First-principles data

CuGePTe (#160) by DFT-PBEsol -> bulk modulus B_0 68 GPa